{"compound": "cubic BAs", "space_group": "F-43m", "system": "Zn on B's site", "method": "HSE", "remark": "a further charge may be stable; not checked against measurements", "highest thermodynamically stable charge state [e]": 0.00, "lowest stable charge state [e]": -1}
{"compound": "3C-SiC", "space_group": "F4̄3m", "system": "interstitial Au atom", "method": "HSE", "remark": "a lower state may be missing; this method missed its lab check", "highest thermodynamically stable charge state [e]": 1, "lowest stable charge state [e]": 0.00}
{"compound": "CuAu-I GaAlAs₂", "system": "Pt-on-Al substitution, atomically ordered alloy", "method": "DD-RSH-CAM", "highest thermodynamically stable charge state [e]": 1, "lowest stable charge state [e]": -2}
{"compound": "zincblende GeSi", "space_group": "F4̄3m", "system": "As-on-Si substitution", "method": "HSE", "remark": "this method missed its lab check", "highest thermodynamically stable charge state [e]": 1, "lowest stable charge state [e]": 0.00}
{"compound": "single W vacancy in a freestanding 2H-WTe₂ monolayer", "method": "HSE", "q_max (stable charge states) [e]": 1, "most negative stable charge state [e]": -1}
{"compound": "anatase (TiO₂)", "system": "interstitial K atom", "method": "r²SCAN with HSE06 band edges", "remark": "a lower state may be missing", "highest thermodynamically stable charge state [e]": 1, "lowest stable charge state [e]": 0.00}
{"compound": "Ge", "system": "W on a lattice site", "method": "r²SCAN with HSE06 band edges", "remark": "a charge may not be stable; a further charge may be stable; this method missed its lab check", "highest thermodynamically stable charge state [e]": 0.00, "lowest stable charge state [e]": -1}
{"compound": "HfZrO₄", "space_group": "P2₁", "system": "Ge-on-Zr substitution, atomically ordered alloy", "method": "DD-RSH-CAM", "remark": "the carriers may be the host's own; a charge may not be stable", "highest thermodynamically stable charge state [e]": 2}
{"compound": "rhombohedral LaAlO3", "space_group": "R-3c", "system": "C on Al's site", "method": "r²SCAN with HSE06 band edges", "remark": "a further charge may be stable; this method missed its lab check", "highest thermodynamically stable charge state [e]": 1, "lowest stable charge state [e]": -1}
{"compound": "ScAl₇N₈", "space_group": "Cm", "system": "H-on-N substitution, ordered alloy, site 4b, coordination 3 Al + 1 Sc, mean host bond length 1.91 Å", "method": "DD-RSH-CAM", "highest thermodynamically stable charge state [e]": 2, "lowest stable charge state [e]": -2}
{"compound": "beta-Si₃N₄", "space_group": "P6₃/m", "system": "interstitial Mg atom", "method": "HSE", "remark": "a lower state may be missing; a further charge may be stable; this method missed its lab check", "highest thermodynamically stable charge state [e]": 2, "lowest stable charge state [e]": 0.00}
{"compound": "rutile GeO2", "space_group": "P42/mnm", "system": "Mg on Ge's site", "method": "HSE", "remark": "a further charge may be stable", "highest thermodynamically stable charge state [e]": 0.00, "lowest stable charge state [e]": -2}
{"compound": "α-Al₂O₃", "system": "B-on-O substitution", "method": "DD-RSH-CAM", "highest thermodynamically stable charge state [e]": 5, "lowest stable charge state [e]": -3}
{"compound": "monoclinic ZrO2", "space_group": "P21/c", "system": "N on O's site, on the 4e site with 3 Zr + 1 O neighbours at a mean 2.21 Å", "method": "DD-RSH-CAM", "remark": "a further charge may be stable; the carriers may be the host's own; a charge may not be stable; this method missed its lab check", "highest thermodynamically stable charge state [e]": 5}
{"compound": "GeSi₃", "space_group": "P4̄m2", "system": "W-on-Ge substitution, atomically ordered alloy", "method": "HSE", "remark": "a charge may not be stable; this method missed its lab check", "highest thermodynamically stable charge state [e]": 0.00, "lowest stable charge state [e]": -1}
{"compound": "2H-MoS2", "space_group": "P63/mmc", "system": "interstitial Ta", "method": "r²SCAN+rVV10 with HSE06 band edges", "remark": "a lower state may be missing; a charge may not be stable; a further charge may be stable", "highest thermodynamically stable charge state [e]": 3}
{"compound": "tungstenite (WS₂)", "space_group": "P6₃/mmc", "system": "Ru-on-W substitution", "method": "r²SCAN+rVV10 with HSE06 band edges", "highest thermodynamically stable charge state [e]": 1}
{"compound": "AlN", "system": "As-on-Al substitution", "method": "DD-RSH-CAM", "remark": "a further charge may be stable", "highest thermodynamically stable charge state [e]": 2}